{"compound": "TiWAl", "space_group": "Cmcm, No. 63", "method": "hybrid DFT (HSE06)", "formation energy [eV/atom]": -0.2}
{"compound": "Ir2Ga3", "space_group": "P-3m1, No. 164", "method": "BEEF-vdW", "formation energy [eV/atom]": -0.3}
{"compound": "SnZnSe2", "space_group": "R3m, No. 160", "method": "rev-vdW-DF2", "formation energy [eV/atom]": -0.4}
{"compound": "Hf2V3Co", "space_group": "R-3m, No. 166", "method": "optPBE-vdW", "formation energy [eV/atom]": -0.2}
{"compound": "Zr3Rh2In3", "space_group": "P-62m, No. 189", "method": "PET-OMAD-S (machine-learned potential)", "formation energy [eV/atom]": -0.6}
{"compound": "TiSi2Se6", "space_group": "P-31m, No. 162", "method": "MS1", "formation energy [eV/atom]": -0.4}
{"compound": "ordered CuIn0.5Al0.5O2", "space_group": "C2/m, No. 12", "method": "r2SCAN-L", "remark": "doubtful: it includes the strain energy of another functional's geometry", "formation energy [eV/atom]": -1.7}
{"compound": "CaZn2Ga2N4", "space_group": "Cm, No. 8", "method": "PBEsol+D3", "formation energy [eV/atom]": -0.7}